Crystal & Space group & Case & experimental value & Method & Result \\
\hline
NbNi3 & Pmmn & - & - & r2SCAN & D$_{calc}$ 9.28 g/cc; formation energy ΔE$_{cp}$ relative to the most competing phases -79 meV/atom; E$_{coh}$ 5.38 eV per atom; density of states at the Fermi level 0.63 per eV per atom \\
PbAl30SiN32 & P-43m & no spin & - & r2SCAN & D$_{calc}$ 3.64 g/cc; E$_{coh}$ 5.66 eV per atom \\
orthorhombic Cs$_{2}$Zn$_{3}$S$_{4}$ & Ibam & - & density = 4.22 g/cm³ (Cs2Mn3S4 type, directly measured density) & r²SCAN+rVV10 & D$_{calc}$ 4.34 g/cc; formation energy ΔE$_{cp}$ relative to the most competing phases -39 meV/atom; E$_{coh}$ 3.28 eV per atom \\
monoclinic SrY$_{2}$F$_{8}$ & C2/m & - & - & r2SCAN & D$_{calc}$ 4.78 g/cc; formation energy ΔE$_{cp}$ relative to the most competing phases 22 meV/atom; E$_{coh}$ 5.96 eV per atom \\
monoclinic Sr$_{2}$Au$_{3}$Si & Cm & - & - & r2SCAN & D$_{calc}$ 9.29 g/cc; formation energy ΔE$_{cp}$ relative to the most competing phases 34 meV/atom; E$_{coh}$ 3.81 eV per atom; density of states at the Fermi level 0.48 per eV per atom \\
monoclinic CoMnAs$_{2}$O$_{6}$ & C2/c & - & - & r²SCAN+U & D$_{calc}$ 4.80 g/cc; formation energy ΔE$_{cp}$ relative to the most competing phases 135 meV/atom \\
trigonal Cu$_{18}$Sc$_{17}$MoO$_{36}$ & P$\bar{3}$m1 & - & - & r²SCANh & D$_{calc}$ 4.69 g/cc; formation energy ΔE$_{cp}$ relative to the most competing phases 23 meV/atom \\
rhombohedral Ni$_{2}$Mn$_{3}$O$_{8}$ & R$\bar{3}$m & - & - & r²SCAN+U & D$_{calc}$ 4.88 g/cc; formation energy ΔE$_{cp}$ relative to the most competing phases 51 meV/atom \\
cubic Sc$_{2}$GeSe$_{4}$ & Fd$\bar{3}$m & - & - & r²SCAN+rVV10 & D$_{calc}$ 4.45 g/cc; formation energy ΔE$_{cp}$ relative to the most competing phases 87 meV/atom; E$_{coh}$ 4.71 eV per atom \\
Ti2Pt3 & Cmcm & - & - & r2SCAN & D$_{calc}$ 14.51 g/cc; formation energy ΔE$_{cp}$ relative to the most competing phases 15 meV/atom; E$_{coh}$ 6.29 eV per atom; density of states at the Fermi level 0.56 per eV per atom \\
Mg31WC48 & Cm & - & - & r2SCAN & D$_{calc}$ 2.91 g/cc; formation energy ΔE$_{cp}$ relative to the most competing phases 156 meV/atom; E$_{coh}$ 5.18 eV per atom \\
monoclinic KLaSiS$_{4}$ & P2$_{1}$ & - & KLaSiS4 (monoclinic): density = 3.127 g/cm³ (single crystal, from X-ray cell) & r2SCAN & D$_{calc}$ 3.02 g/cc; formation energy ΔE$_{cp}$ relative to the most competing phases -48 meV/atom; E$_{coh}$ 4.73 eV per atom \\